Calculated properties

r²SCAN predicts that Li2Th(AsO4)2 [P21/c] has a number of 6d electrons per thorium atom in filled states of 1.3, a VBM-referenced center of mass of the occupied Th 6d partial DOS of -3.01 eV, a number of 5f electrons per thorium atom in filled states of 0.6, a VBM-referenced center of mass of the occupied Th 5f partial DOS of -1.81 eV, a number of 4s electrons per arsenic atom in filled states of 0.5 and a VBM-referenced center of mass of the occupied As 4s partial DOS of -7.69 eV.